Calculated properties

TiAlN2 in I41/amd, He trapped at a vacancy of N, He next to 2 Ti and 1 Al and 3 N
functional: r2SCAN
remark: not checked against measurements
binding energy of interstitial helium to the vacancy excluding ZPE (positive for attraction): 1.43 eV
binding energy E_b between the vacancy and the He interstitial (zero-point vibrations included, positive if binding is favourable): 1.48 eV

Ru2Al3 in I4/mmm, He trapped at a vacancy of Al, the lowest of the inequivalent Al sites, He next to 9 Al and 5 Ru
functional: RPBE on rescaled r2SCAN geometries
remark: not checked against measurements
binding energy of interstitial helium to the vacancy excluding ZPE (positive for attraction): 2.57 eV
E_b(He–vacancy) for interstitial He (positive = bound, incl. r²SCAN ZPE): 2.58 eV

ScAl in #221, helium trapped by the scandium vacancy, He adjacent to 8 Al and 6 Sc
functional: r2SCAN
remark: not checked against measurements
binding energy of interstitial helium to the vacancy excluding ZPE (positive for attraction): 1.75 eV
binding energy E_b between the vacancy and the He interstitial (zero-point vibrations included, positive if binding is favourable): 1.78 eV